LDA run on AgAuSr (11-20) surface (P-6m2), film thickness 11.8 Å finished: γ_surf = 1.14 J/m^2
HSE06 run on Al12GeP7As2Sb2 (P1), pair in the middle configuration (remark: doubtful: it includes the strain energy of another functional's geometry) finished: pairwise interaction energy ΔE_int (positive = repulsive) = 0.092 eV
r2SCAN run on AlZn2PdY4 (R-3m) finished: near-Fermi-level density of states (DOS, window half-width ≈ 0.2 eV) = 0.576 states/eV per atom
r2SCAN run on B19 RhMo (100) surface, film thickness 13.1 Å finished: workfunction = 4.65 eV
r2SCAN run on chalcopyrite AlAgSe2, substitutional Ta impurity at the Ag site (Ta_Ag), substituted fraction x = 1/10 finished: unit-cell edge length a = 6.026 Å, lattice parameter c = 10.84 Å, average of the 4 shortest interatomic distances from the doping site = 2.618 Å, relative change in mean atomic volume = -0.045 %
r2SCAN run on CuNbTe2 (P21/m) finished: volume = 22.7 A^3/atom
r2SCAN run on Zr6C5 (C2/m), substitutional B impurity at the C site (B_C) (site 1 of 3), substituted fraction x = 1/15 finished: near-Fermi-level density of states (DOS, window half-width ≈ 0.4 eV) = 0.255 states/eV per atom
PET-OMat-S (machine-learned potential) run on Co7Pd2Ni (P3m1) finished: B0 = 178 GPa